{"formula": "SnZrHfPb3O9", "sg": "No. 156", "xc": "GGA-PBEsol", "hole conductivity effective mass (directional harmonic mean) [m_0]": 0.913}
{"formula": "boron arsenide (BAs)", "sg": "No. 216", "case": "on the lattice of BP", "xc": "WC", "hole conductivity effective mass (directional harmonic mean) [m_0]": 0.231}
{"formula": "Mg2CdZn2O5", "sg": "R3m", "xc": "GGA-PBE", "hole conductivity effective mass (directional harmonic mean) [m_0]": 0.947}
{"formula": "SnMg2GeO6", "sg": "No. 146", "xc": "GGA-PBE", "hole conductivity effective mass (directional harmonic mean) [m_0]": 1.964}
{"formula": "ordered In0.75Ga0.25S", "sg": "No. 156", "case": "on the lattice of In3GaSe4", "xc": "PBE+D3(BJ)", "hole conductivity effective mass (directional harmonic mean) [m_0]": 0.467, "GH [GPa]": 10.81, "Young's modulus (Voigt–Reuss–Hill average) [GPa]": 24.71, "elastic stiffness coefficient c11 [GPa]": 57.32, "elastic stiffness coefficient c12 [GPa]": 12.04}
{"formula": "ordered Ge0.125Si0.875C", "sg": "No. 156", "xc": "r²SCAN", "hole conductivity effective mass (directional harmonic mean) [m_0]": 0.592}
{"formula": "Li2Ba2CS", "sg": "No. 187", "xc": "r²SCAN", "remark": "doubtful", "hole conductivity effective mass (directional harmonic mean) [m_0]": 3.006}
{"formula": "Y2Ge2O5", "sg": "P-3m1", "xc": "rev-vdW-DF2", "hole conductivity effective mass (directional harmonic mean) [m_0]": 1.634}
{"formula": "NaSbCl2I2", "sg": "No. 156", "xc": "PBE+D3(BJ)", "remark": "doubtful", "hole conductivity effective mass (directional harmonic mean) [m_0]": 2.150}
{"formula": "rubidium cadmium chloride (RbCdCl3)", "sg": "No. 186", "xc": "LDA", "remark": "doubtful", "hole conductivity effective mass (directional harmonic mean) [m_0]": 0.971}
{"formula": "Ga4P3As", "sg": "Cm", "case": "+1.5% uniaxial strain along [010]", "xc": "SCAN", "hole conductivity effective mass (directional harmonic mean) [m_0]": 0.203}
{"formula": "NiKCsF6", "sg": "No. 216", "xc": "GGA-PBEsol", "remark": "doubtful", "hole conductivity effective mass (directional harmonic mean) [m_0]": 4.863}